- dipolar dissociation (DD) channel e⁻ + AsH2(NiPr2) → H⁻ + [AsH(NiPr2)]⁺ + e⁻ (gas phase): ωB97M-V//ωB97X-D3(BJ) (remark: not checked against measurements) 0 K thermochemical threshold energy 8.45 eV